Simulation summary

Crystal & System & Method & Remark & Result \\
\hline
gas-phase reaction SbH2I → SbH2 + I & - & ωB97M-V//PBE0-D3(BJ) & - & bond dissociation enthalpy at 298 K 194.7 kJ/mol; ΔG_rxn at 298 K and 1 bar 160 kJ/mol; ΔG_rxn at 500 K and 1 bar 136 kJ/mol; ΔG_rxn at 700 K and 1 bar 113 kJ/mol \\
amorphous InGaZnO_x (In/Ga/Zn molar ratio 10/1/1) & O atom (bonded to 3 In and 1 Ga; 3.55 Å from the defect) at interstitial H (charge -1; as H on metal; nearest metals In at 1.8 Å, In at 1.9 Å, Ga at 3.1 Å, Ga at 3.3 Å and In at 3.3 Å) & LAK on r2SCAN geometries & such values missed their lab check; a learned potential made the glass; usually not the lowest form at this charge; includes a lasting rearrangement of the glass & NQCC C_Q for ¹⁷O -1.74 MHz \\